Simulation summary

Formula; Symmetry; Case; Method; Remark; Result
Ir; Fm-3m; decohesion at a (111) layer of interstitial hydrogen atoms, 7.82 H atoms/nm² (1 per 2 primitive surface cells), charge-neutral supercell, cleaved between atomic layers 2.22 Å apart; RPBE on rescaled r2SCAN geometries; not checked against measurements; relaxed work of separation W_sep (both surfaces combined) 2.36 J/m²
Ir3Ta; Pm-3m; cleavage on the (111) plane, L12 structure, cut between atomic planes 2.25 Å apart, with Ir and Ta outermost on both sides; PBEsol on rescaled r2SCAN geometries; not checked against measurements; "relaxed work of separation W_sep in the 1×1 surface cell (both surfaces combined) 6.09 J/m²; rigid W_sep (both faces together, unrelaxed) 6.32 J/m²; σ_max of the rigid traction–separation curve (estimated at the r²SCAN peak position) 46.4 GPa"